First-principles data

Formula; Symmetry; Theory; Result
cubic Ag₆Mo; Fm3̄m; vdW-DF; calculated band gap 0.00 eV
triclinic CoGe₂K₆O₈; P1̄; PBE+U; volume 19.0 Å³/atom